First-principles data

Calculations on NbZrB$_2$S (P3m1, trigonal) with r²SCAN yield a ΔE$_f$ of -1.1 eV atom⁻¹.
With r2SCAN+rVV10, we obtain for SnCaTe$_2$ (P4/mmm, tetragonal) a ΔE$_f$ of -1.1 eV atom⁻¹.
Calculations on Ru$_2$Sr$_5$O$_9$ (I4/mmm, tetragonal) (no spin) with r²SCAN yield a ΔE$_f$ of -2.4 eV atom⁻¹.
With r²SCAN, we obtain for W$_2$MgC$_3$ (P6$_3$/mmc, hexagonal) a ΔE$_f$ of 0.1 eV atom⁻¹.
Calculations on Ti$_2$Cu$_3$Na$_6$GeO$_{12}$ (C2/m, monoclinic) with r2SCANh yield a ΔE$_f$ of -2.0 eV atom⁻¹.
Calculations on NbTeI$_3$ (P2/c, monoclinic) with r2SCAN+rVV10 yield a ΔE$_f$ of -0.6 eV atom⁻¹.
Calculations on BiMg$_2$N (P6$_3$/mmc, hexagonal) with r²SCAN yield a ΔE$_f$ of -0.6 eV atom⁻¹.
Calculations on In$_5$CuSe$_8$ (P$\bar{4}$2m, tetragonal) with r2SCAN+rVV10 yield a ΔE$_f$ of -0.6 eV atom⁻¹.
With rev-vdW-DF2, we obtain for Sb$_5$Te$_{11}$ (R$\bar{3}$m, rhombohedral) a ΔE$_f$ of -0.1 eV atom⁻¹.
With r2SCAN+U, we obtain for Zn6NiO8 (Fm-3m) a ΔE$_f$ of -1.5 eV atom⁻¹.
Calculations on rhombohedral TiBaO$_3$ with r2SCANh yield a ΔE$_f$ of -3.4 eV atom⁻¹. As measured, TiBaO3 (P4mm) has a formation enthalpy of -1659.8 kJ/mol (298 K).
With r²SCAN, we obtain for YTiO3F (C2/m) a ΔE$_f$ of -3.7 eV atom⁻¹.
Calculations on Ga2OF4 (P-3c1) with r²SCAN yield a ΔE$_f$ of -2.7 eV atom⁻¹.
Calculations on Ti$_2$CH$_2$ (P$\bar{3}$m1, trigonal) with optB86b-vdW yield a ΔE$_f$ of -0.8 eV atom⁻¹.
Calculations on Ca2PO3N (Pnma) with r²SCAN yield a ΔE$_f$ of -2.6 eV atom⁻¹.
With r²SCAN, we obtain for Sn$_3$Zr$_5$B (P6$_3$/mcm, hexagonal) a ΔE$_f$ of -0.7 eV atom⁻¹.
With r2SCAN+rVV10, we obtain for Cd$_5$MgAs$_4$ (Pbca, orthorhombic) a ΔE$_f$ of -0.2 eV atom⁻¹.
With r2SCAN+rVV10, we obtain for AlNaTe$_2$ (I4/mcm, tetragonal) a ΔE$_f$ of -0.8 eV atom⁻¹.
With r²SCAN, we obtain for NbTaO$_4$ (Cmmm, orthorhombic) a ΔE$_f$ of -2.8 eV atom⁻¹.
With r²SCAN, we obtain for GaCdAgTeSe$_2$ (C222$_1$, orthorhombic) a ΔE$_f$ of -0.5 eV atom⁻¹.
Calculations on Pd$_8$YCa$_7$ (Pmm2, orthorhombic) with r²SCAN yield a ΔE$_f$ of -0.7 eV atom⁻¹.
With HSE, we obtain for Al$_2$O$_3$ (Pnma, orthorhombic) a ΔE$_f$ of -3.1 eV atom⁻¹. As measured, Al2O3 (rhombohedral, R-3c) has a formation enthalpy of -1675.7 kJ/mol (298 K).
Calculations on In$_7$As$_5$S$_3$ (Cm, monoclinic) with r2SCAN+rVV10 yield a ΔE$_f$ of -0.5 eV atom⁻¹.
With r²SCAN, we obtain for InCaSi (P3m1, trigonal) a ΔE$_f$ of -0.4 eV atom⁻¹.